r2SCAN meta-GGA gives MnPtGe in #62 a formation energy of -0.48 eV per atom.
r2SCAN meta-GGA predicts that Co7Fe2Si3O16 in #160 has a formation energy of -1.81 eV per atom.
r²SCAN+rVV10 gives BiVSiO6 in #188 a formation energy of -2.12 eV per atom.
r²SCAN+rVV10 predicts that Ag2TiNbS4 in #143 has a formation energy of -1.03 eV per atom.
r2SCAN meta-GGA gives Co6Ni2B in #123 a formation energy of 0.10 eV per atom.
vdW-DF3-opt2 predicts that AgSbTeS in #160 has a formation energy of -0.12 eV per atom.
r²SCAN+U+rVV10 gives BiTiO3 in P-1 a formation energy of -2.42 eV per atom.
r²SCAN+U+rVV10 predicts that CuCoO(AsO4) in P-1 has a formation energy of -1.18 eV per atom.
r2SCAN meta-GGA predicts that NbMnFeAl in #216 has a formation energy of -0.20 eV per atom.
r2SCAN meta-GGA predicts that Cu4I3Br in I-42m has a formation energy of -0.23 eV per atom.
r2SCAN meta-GGA gives Sc2O3 in #70 (nonmagnetic calculation) a formation energy of -3.71 eV per atom. Experimentally, Sc2O3 (Ia-3) has a formation enthalpy of -1908.7 kJ/mol (298 K).
HSE06 hybrid DFT predicts that MnSiO4 in I41md has a formation energy of -2.17 eV per atom.
r²SCAN+rVV10 gives MnWSiS6 in #2 a formation energy of -0.70 eV per atom.
r²SCAN+U gives LiCoBr2F in #2 a formation energy of -1.59 eV per atom.
r²SCAN+rVV10 gives NiCu2GeP4 in #1 a formation energy of -0.19 eV per atom.
r²SCAN+rVV10 gives LaSc3S6 in #14 (nonmagnetic calculation) a formation energy of -2.32 eV per atom.
r2SCAN meta-GGA predicts that CrFeGe in P4/nmm (no spin) has a formation energy of 0.38 eV per atom.
r2SCAN meta-GGA predicts that orthorhombic LiCuVO4 has a formation energy of -2.03 eV per atom.
r2SCAN meta-GGA predicts that Ca3RhBi3 in #64 has a formation energy of -0.74 eV per atom.
r2SCAN meta-GGA gives TiTaCr in Imma a formation energy of 0.18 eV per atom.
r2SCAN meta-GGA predicts that Li2ScGa in #225 has a formation energy of -0.29 eV per atom.
r2SCAN meta-GGA predicts that Ti2V11Al3 in #221 has a formation energy of -0.23 eV per atom.
r2SCAN meta-GGA gives Li2NiRh5B2 in #127 a formation energy of -0.32 eV per atom.
HSE06 hybrid DFT predicts that Ni7Mn8O24 in #143 has a formation energy of -1.53 eV per atom.
r²SCAN+rVV10 predicts that BiAuO(SO4) in #14 has a formation energy of -1.15 eV per atom.
r2SCAN meta-GGA predicts that Zn9Fe3N8 in #2 has a formation energy of 0.04 eV per atom.
r2SCAN meta-GGA predicts that Ca2MoCu in #10 has a formation energy of 0.04 eV per atom.
r²SCAN+rVV10 predicts that AgIn2O2(OH)4 in #2 has a formation energy of -1.25 eV per atom.
r2SCAN meta-GGA predicts that NaTlIn4 in #71 has a formation energy of -0.11 eV per atom.
r2SCAN meta-GGA predicts that Fe5GaGe2 in #139 has a formation energy of 0.01 eV per atom.
r2SCAN meta-GGA gives Y2GaN3 in #62 a formation energy of -1.38 eV per atom.
r2SCAN meta-GGA predicts that Ba3B2 in #193 has a formation energy of -0.09 eV per atom.